First-principles data

According to G0W0 from r2SCAN, with r2SCAN's spin-orbit correction, Cs2BeI4 (space group No. 11) (wavelength: 170, thickness: 100, diameter: 30, bias: 2, gap: G0W0, bands: semilocal) has a theoretical bandgap of the photodiode absorber of 6.00 eV. At the HSE06, with r2SCAN's spin-orbit correction level, Cd8SnSi3O16 (space group C222) (wavelength: 365, thickness: 1000, diameter: 30, bias: 2, gap: HSE06, bands: semilocal) shows a theoretical bandgap of the photodiode absorber of 2.75 eV.